{"formula": "Pd monomer on Ti(0001)", "xc": "r2SCAN+rVV10", "remark": "this method missed its lab check on metal adatoms", "adsorption energy from the free atom (negative if bound) [eV]": -4.982}